Calculated properties

Q: What does r2SCAN give for Rb2AgPdF6 [No. 225]?
A: The mean Bader basin volume (Rb) is 24.6 Å³, the mean Bader basin volume (Ag) is 15.9 Å³, the mean Bader basin volume (Pd) is 12.7 Å³ and the mean Bader basin volume (F) is 14.2 Å³.

Q: What does r2SCAN give for TaMoCo6 [No. 25]?
A: The mean Bader basin volume (Ta) is 13.0 Å³, the mean Bader basin volume (Mo) is 13.7 Å³ and the mean Bader basin volume (Co) is 11.7 Å³.

Task: estimate the r²SCAN+rVV10 result for C12H20O5 [No. 5].
Answer: mean Bader basin volume (C) 7.9 Å³, mean Bader basin volume (H) 5.9 Å³ and mean Bader basin volume (O) 15.0 Å³

Task: estimate the r2SCAN result for LiCaGe [No. 62].
Answer: mean Bader basin volume (Li) 3.7 Å³, mean Bader basin volume (Ca) 15.4 Å³ and mean Bader basin volume (Ge) 45.3 Å³

Task: estimate the r²SCAN+rVV10 result for CsN2F [No. 12].
Answer: mean Bader basin volume (Cs) 36.2 Å³, mean Bader basin volume (N) 18.7 Å³ and mean Bader basin volume (F) 19.0 Å³

Task: estimate the r2SCAN result for Co2GaGe2 [No. 15].
Answer: mean Bader basin volume (Co) 12.4 Å³, mean Bader basin volume (Ga) 14.1 Å³ and mean Bader basin volume (Ge) 16.2 Å³

Task: estimate the r2SCAN result for SrPt2CuAl [No. 119].
Answer: mean Bader basin volume (Sr) 17.4 Å³, mean Bader basin volume (Pt) 28.5 Å³, mean Bader basin volume (Cu) 13.9 Å³ and mean Bader basin volume (Al) 7.6 Å³

Task: estimate the r²SCAN+rVV10 result for C13H11N7O3 [No. 13].
Answer: mean Bader basin volume (C) 8.7 Å³, mean Bader basin volume (H) 5.5 Å³, mean Bader basin volume (O) 19.0 Å³ and mean Bader basin volume (N) 14.0 Å³

Q: What does r2SCAN give for Rb2TiCl2F4 [No. 12]?
A: The mean Bader basin volume (Rb) is 26.6 Å³, the mean Bader basin volume (Ti) is 7.0 Å³, the mean Bader basin volume (Cl) is 31.8 Å³ and the mean Bader basin volume (F) is 16.7 Å³.

Task: estimate the r²SCAN+rVV10 result for La6ScSe8 [No. 225].
Answer: mean Bader basin volume (La) 23.3 Å³, mean Bader basin volume (Sc) 11.8 Å³ and mean Bader basin volume (Se) 35.2 Å³

Task: estimate the r2SCAN result for Ba2YCu3O7 [Pmmm].
Answer: mean Bader basin volume (Ba) 21.8 Å³, mean Bader basin volume (Y) 11.8 Å³, mean Bader basin volume (Cu) 10.4 Å³ and mean Bader basin volume (O) 12.2 Å³

Task: estimate the r²SCAN+rVV10 result for InGa4S7 [Pmn21].
Answer: mean Bader basin volume (In) 28.9 Å³, mean Bader basin volume (Ga) 12.3 Å³ and mean Bader basin volume (S) 28.9 Å³

Task: estimate the r²SCAN+rVV10 result for CsHgBr2 [I-42m].
Answer: mean Bader basin volume (Cs) 37.8 Å³, mean Bader basin volume (Hg) 27.8 Å³ and mean Bader basin volume (Br) 39.0 Å³

Task: estimate the r2SCAN result for LaIr2Al9 [No. 141].
Answer: mean Bader basin volume (La) 22.5 Å³, mean Bader basin volume (Ir) 38.7 Å³ and mean Bader basin volume (Al) 11.2 Å³

Q: What does r2SCAN give for Ti4RhC2Se [No. 187]?
A: The mean Bader basin volume (Ti) is 8.9 Å³, the mean Bader basin volume (Rh) is 21.6 Å³, the mean Bader basin volume (C) is 13.3 Å³ and the mean Bader basin volume (Se) is 20.2 Å³.

Task: estimate the r2SCAN result for Mn3Ni12Zn [No. 123].
Answer: mean Bader basin volume (Mn) 10.0 Å³, mean Bader basin volume (Ni) 11.4 Å³ and mean Bader basin volume (Zn) 10.4 Å³

Task: estimate the r2SCAN result for LaY2P3 [No. 164].
Answer: mean Bader basin volume (La) 21.6 Å³, mean Bader basin volume (Y) 15.3 Å³ and mean Bader basin volume (P) 31.7 Å³

Task: estimate the r2SCAN result for DyAgGe [No. 189].
Answer: mean Bader basin volume (Dy) 17.2 Å³, mean Bader basin volume (Ag) 20.8 Å³ and mean Bader basin volume (Ge) 23.4 Å³

Q: What does r2SCAN give for Sc2MgCu2 [P4/mbm]?
A: The mean Bader basin volume (Sc) is 12.4 Å³, the mean Bader basin volume (Mg) is 9.7 Å³ and the mean Bader basin volume (Cu) is 28.2 Å³.

Task: estimate the r²SCAN+rVV10 result for Na3Y3PuSe8 [No. 166].
Answer: mean Bader basin volume (Na) 9.5 Å³, mean Bader basin volume (Y) 15.1 Å³, mean Bader basin volume (Pu) 19.8 Å³ and mean Bader basin volume (Se) 38.3 Å³

Q: What does r2SCAN give for Zr4Ni3Al16 [No. 123]?
A: The mean Bader basin volume (Zr) is 16.2 Å³, the mean Bader basin volume (Ni) is 26.8 Å³ and the mean Bader basin volume (Al) is 14.2 Å³.

Q: What does r2SCAN give for AgAu3Zn8 [No. 69]?
A: The mean Bader basin volume (Ag) is 19.2 Å³, the mean Bader basin volume (Au) is 22.3 Å³ and the mean Bader basin volume (Zn) is 14.1 Å³.

Q: What does r2SCAN give for Y3Cu3Ga [No. 12]?
A: The mean Bader basin volume (Y) is 17.6 Å³, the mean Bader basin volume (Cu) is 23.5 Å³ and the mean Bader basin volume (Ga) is 21.3 Å³.

Task: estimate the r2SCAN result for Cr8Co [No. 139].
Answer: mean Bader basin volume (Cr) 12.5 Å³ and mean Bader basin volume (Co) 13.8 Å³